DFT results

formula  symmetry  case  theory  remark  ⁴⁷Ti Fermi contact term a_iso [MHz]
rutile TiO2  P42/mnm  F on O's site, charge 0, spin 1/2, about Cs symmetry, nucleus: Ti with 5 O at 1.98 to 2.04 Å and 1 F at 2.08 Å, with the most spin  DD-PBE0 on HSE06 geometries  hardly checked against measurements for such a metal; much of the isotropic part may be the PAW potential's error; the orbital term is left out, and may be large  27.2